Simulation summary

Hf2S3Se (Cm), sheet, 2 layers
functional: r2SCAN+D3(BJ)+SOC
energy of cleavage: 0.3 J m-2

NbTi (Cmmm), (100) surface, 4.8 Å film
functional: PBE
calculated energy gap: 0.0 eV

hexagonal HgZnS₂ (mercury zinc sulfide) (P6₃mc), Se dopant on a S site (Se_S) (next to 1 Hg and 3 Zn), 1 in 16
functional: r²SCAN
a-axis length: 3.989 angstrom
c-axis lattice parameter: 13.24 angstrom
average distance from the dopant site to its 4 nearest neighbors: 2.514 angstrom
atomic volume change ΔΩ/Ω0: 0.930 %

Ti2SiGeO8 (Immm), Nb substituting for Ti, 1 in 6
functional: PBEsol
remark: doubtful
total spin magnetic moment of the cell: 0.294 μ_B
maximum local spin moment: 0.039 μ_B

triclinic Ge4 Si6 W5 (P1), As dopant on a Ge site (As_Ge) (site 4 of 4), 1 in 8
functional: PET-OMAD-S (machine-learned potential)
ΔE_sub: 0.3 eV

trigonal InGaSb₂ (indium gallium antimonide) (P3m1), Pb dopant on an In site (Pb_In), 1 in 9
functional: PET-OMat-S (machine-learned potential)
ΔE_sub: 0.7 eV

tetragonal Ge1 O4 Sn1(001) slab (P-42₁m), 18.3 Å film
functional: rigid-ion Morse (force field)
γ_surf: 2.8 J m-2

orthorhombic Ge1 O4 Si1 (Cmmm), Sb dopant on a Si site (Sb_Si), 1 in 4
functional: MACE-MPA-0 (machine-learned potential)
ΔE_sub: 4.7 eV

monoclinic Re-Ni-Ga-Al compound Re₂Ni₄GaAl(100) slab (C2/m), 7.1 Å film
functional: PBEsol
γ_surf: 2.5 J m-2

trigonal Mg2 S1 Se5 Zn4 (P3m1)
functional: r2SCAN+rVV10
V/N: 23 Å^3/atom

rhombohedral C1 Hf1 N1 Zr1 (R3m), neutral vacancy on the Hf sublattice (V_Hf), 28-atom cell, from the pure elements
functional: PET-OMat-S (machine-learned potential)
defect formation energy: 5.3 eV

HfTiSe4 (C2/m)
functional: PET-OMat-S (machine-learned potential)
remark: doubtful: it includes the strain energy of another functional's geometry
formation energy: -1.2 eV/atom